Calculated properties

DFT (r2SCAN) gives monoclinic NiP2 a r2SCAN full-QHA average linear CTE at 300 K of 4.1 ppm/K and a degree of cancellation of the positive thermal expansivity contribution by negative-γ phonon modes at T = 300 K (r2SCAN meta-GGA) of 13 %.
r²SCAN, fully quasi-harmonic predicts that Re2WTi [Fm-3m, cubic] has a r2SCAN full-QHA average linear CTE at 300 K of 4.9 ppm/K.
DFT (r2SCAN) predicts that NiTaSi [Pnma, orthorhombic] has a r2SCAN full-QHA average linear CTE at 300 K of 7.5 ppm/K, a minimum principal CTE α_min at 300 K (r2SCAN) of 6.1 ppm/K and a maximum coefficient of linear thermal expansion in any direction at 300 K (r2SCAN) of 9.2 ppm/K.
r²SCAN, fully quasi-harmonic gives LaB2C2 [I4/mcm, tetragonal] a r2SCAN full-QHA average linear CTE at 300 K of 5.0 ppm/K.
DFT (r2SCAN) predicts that NdLi5B16O28 [P1, triclinic] has a r2SCAN full-QHA average linear CTE at 300 K of 7.9 ppm/K and a degree of cancellation of the positive thermal expansivity contribution by negative-γ phonon modes at T = 300 K (r2SCAN meta-GGA) of 1 %.
DFT (r2SCAN) predicts that zinc blende BeSe has a r2SCAN full-QHA average linear CTE at 300 K of 7.9 ppm/K and a proportion of the expansion from positive-γ modes canceled by negative-γ modes at 300 K in r²SCAN of 0.0 %.
DFT (r2SCAN) predicts that CrHo2O6 [P2_1/m, monoclinic] has a r2SCAN full-QHA average linear CTE at 300 K of 7.2 ppm/K and a degree of cancellation of the positive thermal expansivity contribution by negative-γ phonon modes at T = 300 K (r2SCAN meta-GGA) of 11 %.
r²SCAN+rVV10 predicts that YbTe [Fm-3m, cubic] has a r2SCAN full-QHA average linear CTE at 300 K of 15.4 ppm/K and a proportion of the expansion from positive-γ modes canceled by negative-γ modes at 300 K in r²SCAN of 0.0 %.
DFT (r2SCAN) predicts that Co5Mg2SiB2 [P4/mbm, tetragonal] has a r2SCAN full-QHA average linear CTE at 300 K of 9.0 ppm/K and a proportion of the expansion from positive-γ modes canceled by negative-γ modes at 300 K in r²SCAN of 0.0 %.
DFT (r2SCAN) predicts that Hf2Zr3Ir3N [P63/mcm] has a r2SCAN full-QHA average linear CTE at 300 K of 10.1 ppm/K and a proportion of the expansion from positive-γ modes canceled by negative-γ modes at 300 K in r²SCAN of 0.0 %.
DFT (r2SCAN) predicts that FeCoGaSi [F-43m] has a r2SCAN full-QHA average linear CTE at 300 K of 15.3 ppm/K and a degree of cancellation of the positive thermal expansivity contribution by negative-γ phonon modes at T = 300 K (r2SCAN meta-GGA) of 0.0 %.
DFT (r2SCAN) gives PrNi2Ge2 [I4/mmm] a r2SCAN full-QHA average linear CTE at 300 K of 13.4 ppm/K and a degree of cancellation of the positive thermal expansivity contribution by negative-γ phonon modes at T = 300 K (r2SCAN meta-GGA) of 0.0 %.
DFT (r2SCAN) predicts that IrSbS [Pca2_1, orthorhombic] has a r2SCAN full-QHA average linear CTE at 300 K of 6.7 ppm/K and a degree of cancellation of the positive thermal expansivity contribution by negative-γ phonon modes at T = 300 K (r2SCAN meta-GGA) of 0.0 %.
DFT (r2SCAN) predicts that CaBe2Ge2-type Ni2PrAs2 has a r2SCAN full-QHA average linear CTE at 300 K of 14.9 ppm/K and a degree of cancellation of the positive thermal expansivity contribution by negative-γ phonon modes at T = 300 K (r2SCAN meta-GGA) of 0.0 %.
DFT (r2SCAN) predicts that Co2NdB2 [P2_1/c, monoclinic] has a r2SCAN full-QHA average linear CTE at 300 K of 6.6 ppm/K and a degree of cancellation of the positive thermal expansivity contribution by negative-γ phonon modes at T = 300 K (r2SCAN meta-GGA) of 0.0 %.
DFT (r2SCAN) predicts that WHo6O12 [R-3, rhombohedral] has a r2SCAN full-QHA average linear CTE at 300 K of 8.5 ppm/K and a degree of cancellation of the positive thermal expansivity contribution by negative-γ phonon modes at T = 300 K (r2SCAN meta-GGA) of 0.0 %.